{"formula": "Zr2NbSi2", "sg": "P4/mbm, no. 127", "xc": "PBEsol", "bulk modulus B [GPa]": 163}
{"formula": "hafnium ditelluride", "sg": "P63mc, no. 186", "case": "neutral O in an interstitial position, supercell of 24 atoms", "xc": "mBEEF", "electronic density of states near the Fermi level (within about 0.4 eV) [states/eV per atom]": 0.138}
{"formula": "W2SnS4Se2", "sg": "Cm", "case": "sheet, 2 layers", "xc": "r2SCAN+D3(BJ)", "remark": "doubtful", "EA [eV]": 5.13}
{"formula": "Ge2As2Te5", "sg": "P-3m1", "case": "Sc substituting for Te (next to 3 As), 1 in 20", "xc": "HSE06", "calculated widest band gap in the vicinity of the Fermi level [eV]": 0.226, "calculated HOMO-LUMO gap [eV]": 0.000}
{"formula": "MgZn2CdSSeTe2", "sg": "P1, no. 1", "xc": "HSE06", "density [g/cm^3]": 4.823, "average nearest-neighbor distance [angstrom]": 2.513, "length of lattice vector a [angstrom]": 5.999, "b lattice parameter [angstrom]": 6.007, "c-axis lattice parameter [angstrom]": 12.11, "mean bond length at the Cd site for 4-fold coordination [angstrom]": 2.707}
{"formula": "A15 V3Pt", "sg": "Pm-3n", "case": "W substituting for Pt, 1 in 8", "xc": "PET-OMat-S (machine-learned potential)", "substitutional energy [eV]": 1.39}
{"formula": "MgCu2Se2(11-20) surface", "sg": "R-3m, no. 166", "case": "11.7 Å thin film", "xc": "PBEsol", "IP [eV]": 4.77}
{"formula": "In3Sb2(10-10) surface", "sg": "P-3m1, no. 164", "case": "8.5 Å thin film", "xc": "LDA", "electronic density of states near the Fermi level (within about 0.2 eV) [states/eV per atom]": 0.429}